DFT results

Formula  Space group  Theory  Result  experiment
TiRh  P4/mmm  DFT (PBE)  crystallographic density Dx 8.35 g/cc; energy relative to competing phases 8 meV per atom; cohesive energy Ec 6.24 eV/atom; DOS at the Fermi level 1.35 per eV per atom  TiRh (phase not stated): density = 8.31 g/cm³
Mg3B16  Pm  DFT (r2SCAN)  crystallographic density Dx 2.30 g/cc; cohesive energy Ec 5.52 eV/atom; DOS at the Fermi level 0.067 per eV per atom  -
Zr3Co2Pd  P4/mmm  DFT (r2SCAN)  crystallographic density Dx 8.01 g/cc; energy relative to competing phases 32 meV per atom; cohesive energy Ec 5.51 eV/atom; DOS at the Fermi level 0.68 per eV per atom  -
BaOs4Sb12 skutterudite  -  DFT (r2SCAN)  crystallographic density Dx 9.43 g/cc; energy relative to competing phases -26 meV per atom; cohesive energy Ec 4.06 eV/atom; DOS at the Fermi level 0.75 per eV per atom  -
TlCuSe  P4/nmm  r2SCAN+rVV10  crystallographic density Dx 8.61 g/cc; energy relative to competing phases 26 meV per atom; cohesive energy Ec 3.35 eV/atom  -
CsBeNbO4  P21  DFT (r2SCAN)  crystallographic density Dx 4.31 g/cc; cohesive energy Ec 5.92 eV/atom  -
ScZr  Pmma  r2SCAN+rVV10  crystallographic density Dx 4.79 g/cc; energy relative to competing phases 26 meV per atom; cohesive energy Ec 5.08 eV/atom; DOS at the Fermi level 1.37 per eV per atom  -
CsZnSb  P63/mmc  optB86b-vdW  crystallographic density Dx 4.94 g/cc; energy relative to competing phases -73 meV per atom  -